DFT results

Calculations on La4MgIr (F-43m) with r²SCAN yield a n(La 5d) per atom summed over filled states of 2.3, a mean energy of the filled lanthanum 5d states measured from the Fermi level of -1.43 eV, a n(La 4f) per atom summed over filled states of 0.1, a mean energy of the filled lanthanum 4f states measured from the Fermi level of -1.51 eV, a n(Ir 5d) per atom summed over filled states of 7.9 and a mean energy of the filled iridium 5d states measured from the Fermi level of -2.72 eV. Calculations on Ca₄SnBi₂ (C2/m) with r2SCAN+rVV10 yield a formation energy of -0.86 eV/atom. With r²SCAN, we obtain for RuBiAs (P21/c) a C_abs/V of a small sphere in water (400–700 nm) of 9.4 μm²/μm³ and a C_abs/V of a small sphere in water (700–1350 nm) of 5.6 μm²/μm³. With r2SCAN+U, we obtain for NaZr₂TiF₁₁ (C2/m) a saturation magnetisation μ_0M_s of 0.11 T. With r2SCAN+U+rVV10 shifted to the HSE06 gap, we obtain for K2MnBr4 (P21/m) a refractive index in the long-wavelength limit of 1.70, an optical dielectric constant of 2.91, a refractive index at a wavelength of 589 nm of 1.74, a Δn (long-wavelength limit) of 0.014, a Δn(589 nm) of 0.014 and an Abbe number V_d of 33. With r2SCAN+U, we obtain for usovite-type Ba₂CaCuFe₂F₁₄ a size of the Ca NMR quadrupolar coupling C_Q of 2.37 MHz, a highest Ca NQR frequency of 0.482 MHz, an electric field gradient V_zz at Cu of -21.0 ×10²¹ V/m², a η of the EFG at Cu of 0.62, a size of the Cu NMR quadrupolar coupling C_Q of 112 MHz and a highest Cu NQR frequency of 59.3 MHz. With r2SCAN+rVV10, we obtain for KTlIn2I4 (P2/m) a m_e* of 0.33 m_0. Calculations on Ca₃ZnIn (Cmcm) with r²SCAN yield an unscreened Drude plasma frequency ħω_p of 3.65 eV, a lowest plasmon energy of 10.56 eV, a plasmonic FOM (−Re ε/Im ε) at 633 nm of 1.3, an absorptance averaged over the solar spectrum in the opaque limit of 33 %, a visible light transmittance of a 10 nm film of 49 % and a spectral width of the hyperbolic regime of 0.00 eV.